{"compound": "AgSbSe", "space_group": "#62", "method": "r2SCAN+rVV10", "shear modulus G [GPa]": 8.4, "elastic modulus (E) [GPa]": 23.9, "Poisson's ratio": 0.41, "ρ_calc [g/cc]": 5.91, "bulk modulus (K) [GPa]": 46.3, "elastic anisotropy (universal index)": 5.6}
{"compound": "titanium niobium oxide (TiNb₃O₆)", "space_group": "#148", "method": "r2SCAN+U", "bulk modulus [GPa]": 164}
{"compound": "ScPd6Bi", "space_group": "P4/mmm", "method": "DFT-r2SCAN", "Re εr at 633 nm wavelength": 4.5, "imaginary part of the relative permittivity at 633 nm": 28}
{"compound": "RuCuZn3", "space_group": "Cmcm", "method": "DFT-r2SCAN", "ρλ along the worst axis [×10⁻¹⁶ Ω m²]": 19.0}
{"compound": "intermetallic MgIrGa₃", "space_group": "#11", "method": "DFT-r2SCAN", "formation energy [eV/atom]": -0.33}
{"compound": "Hf2V3Ga4", "space_group": "P21/c", "method": "DFT-r2SCAN", "distance between nearest gallium atoms [Å]": 2.49, "shortest V–Ga distance [Å]": 2.49, "shortest Hf–Ga distance [Å]": 2.71}
{"compound": "SrZn2SnGe", "space_group": "I4mm", "method": "DFT-r2SCAN", "shortest Zn–Ge distance [Å]": 2.61, "shortest Sn–Ge distance [Å]": 2.70, "shortest Sr–Zn distance [Å]": 3.45}
{"compound": "Sr₅Si₂P", "space_group": "#140", "method": "DFT-r2SCAN", "mean Bader atomic volume of strontium [Å3]": 22.7, "mean Bader atomic volume of silicon [Å3]": 39.6, "mean Bader atomic volume of phosphorus [Å3]": 47.6}